At the SevenNet-l3i5 (machine-learned potential) level, monoclinic CoNiSi4 (space group C2/m, No. 12) ((001) biaxial strain, ε = -0.8%) shows an elastic strain energy of 0.752 meV per atom and a ⟨σ_∥⟩ (tension positive) of -1.147 GPa. According to HSE06@PBE, trigonal Ge2Sb2Se5 (space group P-3m1, No. 164) has a theoretical E_gap of 0.45 eV. At the rSCAN level, orthorhombic IrAgCu (space group Imm2, No. 44) (under 3 GPa) shows a mean atomic volume of 14.3 Å³ per atom. At the SevenNet-l3i5 (machine-learned potential) level, β-Sn3N4 (space group P63/m) shows a polycrystalline transverse sound velocity of 2.531 km/s and a θ_D from the mean sound velocity of 326.9 K. According to SevenNet-l3i5 (machine-learned potential), trigonal MgCdZn2S4 (space group P3m1, No. 156) (uniaxially strained by -0.75% along [11-20]) has an elastic strain energy of 0.235 meV per atom and an applied uniaxial stress (σ > 0 for tension) of -0.452 GPa. At the vdW-DF-C09 level, orthorhombic RuNbO4 (space group Cmmm, No. 65) shows a net spin moment of 0.14 Bohr magnetons per atom. According to PET-OMat-S (machine-learned potential), C11b Cr2Al (space group I4/mmm, No. 139) has a mean atomic volume of 12.9 Å³ per atom. At the PET-OMAD-S (machine-learned potential) level, trigonal Cd2Zn2S3Se (space group P3m1, No. 156) ((0001) biaxial strain, ε = -1.5%) shows an elastic strain energy of 3.533 meV per atom and a ⟨σ_∥⟩ (tension positive) of -1.691 GPa. According to PBE, cubic Bi (space group Im-3m, No. 229) has a near-Fermi-level density of states (DOS, window half-width ≈ 0.2 eV) of 0.677 states/eV per atom and an average Fermi velocity of 13.17 10⁵ m/s. According to PBE, Ruddlesden-Popper Sr2MoO4 (under 8 GPa) has a mean atomic volume of 13.8 Å³ per atom. At the EAM (force field) level, monoclinic ordered W0.125Mo0.875 (space group P2/m, No. 10) ((100) biaxial strain, ε = +1.6%) shows a mean atomic volume of 16.0 Å³ per atom. According to PBE, monoclinic FeNiS4 (space group P2/m, No. 10) has a near-Fermi-level density of states (DOS, window half-width ≈ 0.2 eV) of 0.556 states/eV per atom. At the HSE06@PBE level, Y2ZnSe4 (space group P3m1) (at 1.5 GPa) shows a theoretical E_gap of 1.23 eV. At the PBEsol level, rhombohedral Mg2BVO6 (space group R3, No. 146) shows a theoretical direct gap E_g,dir of 3.071 eV. At the PBE level, orthorhombic ordered Zr0.25Hf0.75O2 (space group C222, No. 21) shows an electron effective mass of 0.62 m0. According to MACE-MPA-0 (machine-learned potential), rhombohedral Sc2BiAlO6 (space group R3, No. 146) has an elastic stiffness constant C44 of 70.56 GPa, an isotropic Poisson ratio (VRH) of 0.285, an aggregate compressional wave velocity V_P of 6.389 km/s, a polycrystalline transverse sound velocity of 3.502 km/s and a θ_D from the mean sound velocity of 508.9 K.